Simulation summary

r2SCAN run on TaAsP (P2/c), +1.6% uniaxial strain parallel to [010] finished: energy relative to the unstrained structure = 3.080 meV per atom, uniaxial tensile stress (negative in compression) = 3.675 GPa
rVV10 run on niobium arsenide NbAs (I4_1md), -2.25% uniaxial strain parallel to [110] finished: energy relative to the unstrained structure = 9.283 meV per atom, uniaxial tensile stress (negative in compression) = -7.074 GPa
PET-OMAD-S+D3(BJ) (machine-learned potential) run on tantalum niobium vanadium nitride TaNb2VN4 (Pmm2), (001) plane strained biaxially by +3%, remaining dimensions unchanged finished: energy relative to the unstrained structure = 42.51 meV per atom, avg. in-plane stress (+ = tension) = 21.59 GPa
PET-OMat-S (machine-learned potential) run on inverse Heusler Fe2CoSi, ε_biax = +2% in the (001) plane finished: energy relative to the unstrained structure = 7.539 meV per atom, avg. in-plane stress (+ = tension) = 5.424 GPa
PBEsol run on Te (P3121), +1.2% uniaxial strain along [0001] (remark: doubtful: it relaxed to a cell whose proportions differ from the given one's by over 8%) finished: energy relative to the unstrained structure = 0.814 meV per atom, uniaxial tensile stress (negative in compression) = 0.700 GPa
PBEsol run on 36H-SiC, +4.5% uniaxial deformation along [0001], cell otherwise fixed finished: energy relative to the unstrained structure = 33.18 meV per atom, uniaxial tensile stress (negative in compression) = 21.98 GPa
PBEsol run on tin molybdenum sulfide SnMoS4, 2D form, biaxial in-plane strain ε = +3.2% finished: energy relative to the unstrained structure = 15.43 meV per atom, mean in-plane stress (σ_xx + σ_yy)/2 (negative in compression) = 2.313 N/m
r2SCAN run on ZrPd5Ga (P4/mmm), -2% uniaxial strain along [001] (remark: doubtful) finished: energy relative to the unstrained structure = 2.295 meV per atom